{"compound": "magnesium monosulfide", "space_group": "No. 186", "system": "started as P63mc", "method": "r2SCAN", "polycrystalline shear modulus in the Voigt-Reuss-Hill approximation [GPa]": 21.50, "E_VRH [GPa]": 57.73, "elastic modulus C11 [GPa]": 92.42, "elastic modulus C12 [GPa]": 51.62, "elastic modulus C13 [GPa]": 40.14}
{"compound": "Sb4S3", "space_group": "No. 166", "system": "-2% biaxial strain in the (0001) plane", "method": "LDA", "remark": "doubtful: it relaxed to a cell whose proportions differ from the given one's by over 8%", "average volume per atom [Å³/atom]": 24.5}
{"compound": "InAl3As3Sb", "space_group": "No. 38", "method": "SevenNet-l3i5 (machine-learned potential)", "remark": "without LO-TO splitting", "highest-frequency Γ mode without LO–TO splitting [1/cm]": 336}
{"compound": "Cu3BiS4", "space_group": "No. 215", "method": "PBEsol", "average volume per atom [Å³/atom]": 19.8}